DFT results

When silicon-doped, cation-deficient AlN, hexagonal BN-like polymorph with planarity enforced, 12.5% dopant and 4.17% compensating vacancies on cation sites (zero pressure, one Al40Si6N48 SQS) is calculated with DFT (PBEsol) (remark: not checked against measurements), the a-axis lattice parameter is 3.275 angstrom and the c-axis length is 4.138 angstrom. We ran DFT (PBEsol) on Si-doped polar orthorhombic HfO2 (Pca2₁) with Si on 6.25% of cation sites ((111) film, 0% biaxial strain, one Hf30Si2O64 SQS) (remark: not checked against measurements) and found that its a-axis lattice parameter is 5.278 angstrom, its unit-cell dimension along the b axis is 4.978 angstrom and its c-axis length is 5.006 angstrom. We ran r²SCAN+rVV10 on wurtzite-type Al0.75Sc0.25N with boron substituted on 8.33% of the cation sites ((0001) film, +3% biaxial strain, one Al32Sc12B4N48 SQS) (remark: not checked against measurements) and found that its a-axis lattice parameter is 3.302 angstrom and its c-axis length is 4.791 angstrom. We ran HSE06 hybrid DFT on wurtzite AlN co-doped with Mg (25% of cation sites) and Ge (25% of cation sites) (zero pressure, one Al24Mg12Ge12N48 SQS) (remark: not checked against measurements) and found that its a-axis lattice parameter is 3.172 angstrom and its c-axis length is 5.074 angstrom. We ran r2SCAN meta-GGA on NaCl-type GaN with zinc substituting for 4.17% of the cations and oxygen for 4.17% of the anions (zero pressure, one Ga46Zn2N46O2 SQS) (remark: not checked against measurements) and found that its a-axis lattice parameter is 4.223 angstrom. When CdHg2 [I4/mmm, tetragonal] is calculated with r2SCAN meta-GGA (remark: the lattice has imaginary phonons at 295 K in one or more functionals), the a-axis length is 4.069 angstrom and the unit cell dimension c is 8.617 angstrom. Experiment gives CdHg2 (I4/mmm) a = 3.965, c = 8.607 Å (C11b). We ran r2SCAN meta-GGA on HfO2:(Al,Ta) in the polar Pca2₁ phase, on 6.25% and 6.25% of cation sites respectively (zero pressure, one Hf28Al2Ta2O64 SQS) (remark: not checked against measurements) and found that its a-axis lattice parameter is 5.256 angstrom, its unit-cell dimension along the b axis is 4.991 angstrom and its c-axis length is 5.036 angstrom. We ran r²SCAN+rVV10 on a perovskite cell of 8 SrTiO3 units with co-substitution of 1 Ti by Al and 1 O by F (zero-stress geometry in P1, lowest-energy atomic arrangement found, axes chosen so that apc ≤ bpc ≤ cpc) (remark: not checked against measurements; its symmetry isn't settled) and found that its cell length a is 3.874 angstrom, its length of lattice vector b is 3.874 angstrom, its cell length c is 3.909 angstrom, its cell volume per formula unit is 58.66 Å3 and its average cation–anion–cation bond angle between linked octahedra is 174.9 deg. When polar orthorhombic (Pca21) ZrO2 with Ca on 3.12% of the cation sites and compensating vacancies on 1.56% of the O sites ((001) film at -3% biaxial strain, one quasi-random Zr31CaO63 cell) is calculated with r2SCAN meta-GGA (remark: not checked against measurements), the a-axis lattice parameter is 5.129 angstrom, the unit-cell dimension along the b axis is 4.924 angstrom and the c-axis length is 5.222 angstrom. When the rutile phase of TiO2 ((110) film strained 25% of the way to the lattice of MoO2, space group Imma, the ideal rutile cell's axes a ≤ b) is calculated with DFT-LDA (remark: not checked against measurements), the cell length a is 4.593 angstrom, the length of lattice vector b is 4.593 angstrom, the cell length c is 2.879 angstrom, the cell volume per formula unit is 30.37 Å3 and the maximum lattice angle deviation from 90° is 0.6 deg. We ran r2SCAN meta-GGA on aluminum- and titanium-doped Pca2_1 HfO2 with the two dopants on 6.25% and 3.12% of the cation sites respectively and 1.56% of the O sites vacant for charge compensation (zero pressure, one Hf29Al2TiO63 SQS) (remark: not checked against measurements) and found that its a-axis lattice parameter is 5.250 angstrom, its unit-cell dimension along the b axis is 4.997 angstrom and its c-axis length is 5.044 angstrom. When Y-substituted GaN in the rocksalt structure (Y cation-site fraction 8.33%) (zero pressure, one Ga44Y4N48 SQS) is calculated with DFT-LDA (remark: not checked against measurements), the a-axis lattice parameter is 4.251 angstrom.